Simulation summary

Crystal  Space group  Case  Method  Remark  Result
adsorbate-free RuAl(110)  -  ordered monolayer of the phosphonic acid C2H7O3P (R-PO(OH)2 → RPO3H* + ½ H2, R = ethyl)  r2SCAN+rVV10 on rev-vdW-DF2 geometries  this kind of calculation missed its lab check; r2SCAN+rVV10's magnetism here may be an artefact  surface coverage giving the lowest energy per molecule, out of 3.19 and 3.99 3.99 molecules/nm²
rutile SnO2  P4_2/mnm  Ru_Sn defect, charge +1, spin 3/2, about D2h symmetry, nucleus: O with 3 Sn at 2.05 to 2.07 Å, 3.62 Å from the atom with the most spin, mean of 4 alike  r2SCAN on HSE06 geometries  in a test radical the isotropic part was over 25% off the all-electron value  isotropic ¹⁷O hyperfine constant A_iso -0.20 MHz; anisotropic part b of the ¹⁷O hyperfine interaction (A∥ = a_iso + 2b) -0.24 MHz
initially adsorbate-free TiN(100) slab with O added at an areal density of 5.6 nm⁻²  -  recoil ejection of TiO2 from the surface, outward-normal kick to the whole TiO2 group incl. shared ligands, 2 Ti-N and 2 O-Ti bonds to the surface, Ti 1.04 Å below the highest atom, 0.71 nm² cell, 0 K, one trajectory, 16.89 eV recoil  r2SCAN molecular dynamics  -  outward normal displacement Δz of TiO2 at 8.41 fs 0.520 Å; outward normal displacement Δz of TiO2 at 17.26 fs 1.01 Å; outward normal displacement Δz of TiO2 at 28.59 fs 1.54 Å; outward normal displacement Δz of TiO2 at 40.54 fs 2.01 Å; outward normal displacement Δz of TiO2 at 56.41 fs 2.55 Å; outward normal displacement Δz of TiO2 at 73.26 fs 3.04 Å
amorphous InGaZnO4 generated with a cooling rate of 3 K/ps  -  nearest metal to an H on metal at an O vacancy holding one H (charge +1)  r2SCAN ΔSCF  not checked against measurements; a learned potential made the glass; without the cell's charged background, about 0.2 eV higher per unit of positive charge; some sites include a lasting rearrangement of the glass  Zn 2p ⟨ΔEb⟩ over 9 Zn sites (zero at the mean Zn binding energy of the film without defects) 0.29 eV; ΔEB(Zn 2p) relative to the Zn average in the defect-free film (minimum of 9 Zn sites) -0.08 eV; Zn 2p core-level binding energy shift relative to the Zn average in the defect-free film (maximum over 9 sites where the atom is Zn) 0.70 eV
2-atom Ru nanocluster on the CH3-capped Si(111) surface, one CH3 per top Si atom  -  -  r2SCAN+rVV10  this method missed its lab check; reactions weren't searched for, so a lower one may exist  energy of the surface-bond-breaking configuration relative to the lowest-energy intact configuration 1.73 eV
ordered Hf0.5Zr0.5O2  Pc  nearest-neighbor W_Hf–V_Zr pair, polar orthorhombic phase, Hf and Zr in alternate (001) planes, charge -1, spin 1/2, about C1 symmetry, nucleus: Zr with 7 O at 2.04 to 2.31 Å, 3.22 Å from the atom with the most spin  r2SCAN on HSE06 geometries  this charge is never the stable one; the sign means little, as η is near 1  ⁹¹Zr nuclear quadrupole coupling constant (NQCC) 15.9 MHz
Rh(111) (clean)  -  band of the C-H stretch of CH3 bonded to two Rh (the lower in wavenumber of 2 such; one mode per cell) at the reacting site after the step OMe* → O* + CH3* (earlier: OMe is adsorbed alone), simulation cell of 1.0 nm²  rev-vdW-DF2  the product may have lower forms  average length of the stretching bonds 1.153 Å
Al(CH3)I2 adsorbed on Al/Cu-terminated η2-CuAl(001) (axes b < c < a)  -  -  r2SCAN+rVV10//rev-vdW-DF2  the same calculation in rev-vdW-DF2 missed its lab check  adsorption energy, with more negative values meaning stronger binding -2.39 eV; ΔEf [Al(s), CH4(g), HI(g), H2(g) reference] -3.71 eV